Calculated properties

Calculations on NaSi₃As₃ in Cmc2₁ with r2SCAN+rVV10 yield a bulk modulus of 38 GPa.

Calculations on PbZrMoO6 in R3m with DFT-r2SCAN yield a bulk modulus of 119 GPa.

With DFT-r2SCAN, we obtain for CrNiSb2 in P-3m1 a bulk modulus of 90 GPa.

Calculations on CdZn₂O₃ in Cc with DFT-r2SCAN yield a bulk modulus of 133 GPa.